Computed values

1. Ag2As2S3TeSe2 (Cm): GGA-PBEsol mean separation ⟨d⟩ between tellurium and its 2 closest neighbors 2.730 angstrom, mean separation ⟨d⟩ between selenium and its 2 closest neighbors 2.464 angstrom
2. Ge2BiSbTe4Se (Cm): GGA-PBE mean separation ⟨d⟩ between tellurium and its 2 closest neighbors 2.940 angstrom, mean separation ⟨d⟩ between selenium and its 2 closest neighbors 2.733 angstrom